BEEF-vdW predicts that a neutral missing Y atom (v_Y) (site 3 of 4) in Ga3Y5 (C2/m) (32-atom cell, Y-rich) (remark: doubtful: it includes the strain energy of another functional's geometry) has a defect formation energy of 2.75 eV.

PET-OMat-S (machine-learned potential) predicts that a neutral missing Ni atom (v_Ni) (12-fold site) in Ni6BSi2 (P31m) (27-atom cell, from the pure elements) has a defect formation energy of 1.62 eV.

OFR2 gives a neutral Si vacancy (site 1 of 5) in SnSi3 (P-4m2) (24-atom cell, Sn-rich) (remark: doubtful: it includes the strain energy of another functional's geometry) a defect formation energy of 2.43 eV.

HSE06 predicts that a neutral missing Ge atom (v_Ge) (site 1 of 4) in Ge3C2 (I-4m2) (50-atom cell, Ge-rich) (remark: doubtful: it includes the strain energy of another functional's geometry) has a defect formation energy of 5.45 eV.

r²SCAN predicts that neutral antisite Al on the Ca sublattice (Al_Ca) in Al3AuCa3Ge2 (P31m) (27-atom cell, from the pure elements) has a defect formation energy of 2.40 eV.

HSE06 predicts that neutral antisite Ag on the Rh sublattice (Ag_Rh) in AgRh3Ba8 (R-3m) (24-atom cell, from the pure elements) (remark: doubtful: it includes the strain energy of another functional's geometry) has a defect formation energy of 0.33 eV.

MACE-MPA-0 (machine-learned potential) predicts that a neutral missing O atom (v_O) (next to 3 Cd and 1 Sn) in ordered Cd2Sn0.5Ge0.5O4 (C2/m) (28-atom cell, from the pure elements) has a defect formation energy of 3.32 eV.

PBEsol gives a neutral Ca vacancy (next to 6 Ca and 9 Ga) in Ca3Ga5 (P21/m) (32-atom cell, Ga-rich) a defect formation energy of 0.96 eV.

r²SCAN+SOC predicts that neutral antisite Se on the S sublattice (Se_S) (site 3 of 3) in ordered MgPbS1.5Se0.5 (Pm) (32-atom cell, from the pure elements) (remark: doubtful: it includes the strain energy of another functional's geometry) has a defect formation energy of 0.29 eV.

SOGGA11 predicts that neutral antisite Nb on the Mo sublattice (Nb_Mo) (next to 8 Mo) in Mo5NbTi2 (I4/mmm) (32-atom cell, from the pure elements) (remark: doubtful: it includes the strain energy of another functional's geometry) has a defect formation energy of 0.01 eV.

SevenNet-l3i5 (machine-learned potential) predicts that a neutral missing O atom (v_O) (5-fold site) in ZnCuBa2O4 (P4/mmm) (32-atom cell, from the pure elements) has a defect formation energy of 3.84 eV.

r²SCAN gives a neutral N interstitial (N_i) in ordered Zr0.75Ti0.25N (Cmmm) (32-atom cell, from the pure elements) a defect formation energy of 2.58 eV.

MACE-MPA-0 (machine-learned potential) predicts that a neutral Au interstitial (Au_i) in ZnAg7Au3 (P3) (33-atom cell, from the pure elements) has a defect formation energy of -0.62 eV.

MACE-MPA-0 (machine-learned potential) predicts that a neutral missing Co atom (v_Co) in CoMoP (Pnma) (24-atom cell, from the pure elements) has a defect formation energy of 1.13 eV.

PBEsol predicts that a neutral S interstitial (S_i) in BiSF (P6_3mc) (24-atom cell, from the pure elements) (remark: doubtful: the cells may differ in a second way, such as a distortion that only some of them made, so their differences needn't come from the stated change) has a defect formation energy of 0.90 eV.

r²SCAN+rVV10 predicts that a neutral missing vanadium atom (Va_V) (6-fold site) in V11Ti2 (R-3m) (52-atom cell, V-rich) has a defect formation energy of 0.78 eV.

r²SCAN+SOC predicts that a neutral H interstitial in Mg3Pb4Se7 (C2/m) (42-atom cell, from the pure elements) (remark: doubtful: it includes the strain energy of another functional's geometry) has a defect formation energy of 1.74 eV.

r²SCAN predicts that a neutral Hf-on-Mg antisite in MgHfO3 (R-3) (40-atom cell, from the pure elements) has a defect formation energy of 2.49 eV.

PBEsol gives a neutral K interstitial (K_i) in PdNaKS2 (Cmc2_1) (50-atom cell, from the pure elements) a defect formation energy of 0.71 eV.

r²SCAN gives a neutral missing Ag atom (v_Ag) in AgAuHf (I4mm) (27-atom cell, from the pure elements) a defect formation energy of 0.87 eV.

r²SCAN+SOC predicts that a neutral missing Te atom (v_Te) (site 5 of 5) in Ge3Sb2SeTe5 (Cm) (33-atom cell, from the pure elements) (remark: doubtful: it includes the strain energy of another functional's geometry) has a defect formation energy of 2.02 eV.

PBEsol predicts that a neutral N vacancy (site 1 of 4) in Ti5NbC2N4 (P3m1) (48-atom cell, from the pure elements) has a defect formation energy of 2.23 eV.

SevenNet-l3i5 (machine-learned potential) predicts that neutral antisite Ti on the Ni sublattice (Ti_Ni) (site 1 of 4) in Ni4MoTi3Si4 (Pm) (24-atom cell, from the pure elements) has a defect formation energy of 1.21 eV.

LDA predicts that neutral antisite In on the Ga sublattice (In_Ga) (site 2 of 2) in Al2Ga3InN6 (C222) (24-atom cell, from the pure elements) (remark: doubtful: it includes the strain energy of another functional's geometry) has a defect formation energy of 1.43 eV.

SevenNet-l3i5 (machine-learned potential) gives a neutral O interstitial defect (O_i) in Ga5N2As3 (C2) (30-atom cell, from the pure elements) a defect formation energy of -1.13 eV.

HSE06 predicts that a neutral missing As atom (v_As) in AsP3 (R3) (36-atom cell, P-rich) (remark: doubtful: it includes the strain energy of another functional's geometry) has a defect formation energy of 3.10 eV.

PBEsol gives neutral antisite Ti on the Zn sublattice (Ti_Zn) (next to 3 Ti and 8 Zn) in Zn6Ti (R-3m) (28-atom cell, Zn-rich) a defect formation energy of 1.61 eV.

LDA gives a neutral S vacancy in La3N2S (P-3m1) (24-atom cell, from the pure elements) (remark: doubtful: it includes the strain energy of another functional's geometry) a defect formation energy of 4.91 eV.

r²SCAN predicts that a neutral missing Pd atom (v_Pd) in Ga3PdSr3 (P-1) (28-atom cell, from the pure elements) has a defect formation energy of 2.06 eV.

r²SCAN+D3(BJ) gives a neutral missing Sc atom (v_Sc) (site 2 of 2) in InSc2N3 (C2/c) (36-atom cell, from the pure elements) (remark: doubtful: a missing or small moment may come from starting with too little spin, or none) a defect formation energy of 10.21 eV.

PBEsol predicts that a neutral missing O atom (v_O) (site 2 of 3) in PbTl2NiO6 (C2) (30-atom cell, from the pure elements) (remark: doubtful: the cell isn't fully relaxed) has a defect formation energy of 1.82 eV.

PET-MAD-S 1.6 (machine-learned potential) gives a neutral C vacancy in Hf3Ti2C2N3 (R-3m) (40-atom cell, from the pure elements) a defect formation energy of 1.71 eV.